First-principles data

Formula & Theory & Remark & Result \\
\hline
NiCl$_{2}$ + SiHCl$_{3}$ → NiH(SiCl$_{3}$)Cl$_{2}$ (gas phase, oxidative addition) & transition-state theory with Eckart tunneling on PBE0-D3(BJ)//ωB97X-D3(BJ) & the same calculation in ωB97M-V missed its lab check on rates; in ωB97M-V at 300 °C it's limited by the product's own Gibbs energy, so only an upper bound; a species has a lower, rearranged form; a species has a lower isomer; part of the path wasn't followed, so the barrier may be higher; needs a change of spin, so may be far slower; a far lower saddle may exist; may be far slower at low pressure; a species is a high-lying quintet, not what would really form & log10 of the triplet-channel high-pressure limiting rate coefficient in cm³ molecule⁻¹ s⁻¹ at 100 °C -55.0; log10 of the triplet-channel high-pressure limiting rate coefficient in cm³ molecule⁻¹ s⁻¹ at 200 °C -45.9; log10 of the triplet-channel high-pressure limiting rate coefficient in cm³ molecule⁻¹ s⁻¹ at 300 °C -39.9; log10 of the triplet-channel high-pressure limiting rate coefficient in cm³ molecule⁻¹ s⁻¹ at 400 °C -35.7 \\
protonolysis reaction TiCl$_{3}$F(g) + HCl(g) → TiCl$_{4}$(g) + HF(g) & transition-state theory with Eckart tunneling on PBE0-D3(BJ)//ωB97X-D3(BJ) & the same calculation in ωB97M-V missed its lab check on rates & common logarithm of the high-pressure limiting rate coefficient in cm³ molecule⁻¹ s⁻¹ at 100 °C -20.5; common logarithm of the high-pressure limiting rate coefficient in cm³ molecule⁻¹ s⁻¹ at 200 °C -19.0; common logarithm of the high-pressure limiting rate coefficient in cm³ molecule⁻¹ s⁻¹ at 300 °C -18.0; common logarithm of the high-pressure limiting rate coefficient in cm³ molecule⁻¹ s⁻¹ at 400 °C -17.2 \\
protonolysis reaction SiH(CH$_{3}$)$_{2}$(NH$_{2}$)(g) + NH$_{3}$(g) → SiH(CH$_{3}$)(NH$_{2}$)$_{2}$(g) + CH$_{4}$(g) & transition-state theory with Eckart tunneling on r2SCAN-D4//ωB97X-D3(BJ) & the same calculation in ωB97M-V missed its lab check on rates & common logarithm of the high-pressure limiting rate coefficient in cm³ molecule⁻¹ s⁻¹ at 100 °C -37.6; common logarithm of the high-pressure limiting rate coefficient in cm³ molecule⁻¹ s⁻¹ at 200 °C -32.6; common logarithm of the high-pressure limiting rate coefficient in cm³ molecule⁻¹ s⁻¹ at 300 °C -29.3; common logarithm of the high-pressure limiting rate coefficient in cm³ molecule⁻¹ s⁻¹ at 400 °C -27.0 \\
the gas-phase protolysis WCl6 + HBr → WBrCl5 + HCl & transition-state theory with Eckart tunneling on PW6B95-D3(BJ)//ωB97X-D3(BJ) & the same calculation in ωB97M-V missed its lab check on rates & common logarithm of the high-pressure limiting rate coefficient in cm³ molecule⁻¹ s⁻¹ at 100 °C -28.4; common logarithm of the high-pressure limiting rate coefficient in cm³ molecule⁻¹ s⁻¹ at 200 °C -25.0; common logarithm of the high-pressure limiting rate coefficient in cm³ molecule⁻¹ s⁻¹ at 300 °C -22.7; common logarithm of the high-pressure limiting rate coefficient in cm³ molecule⁻¹ s⁻¹ at 400 °C -21.1 \\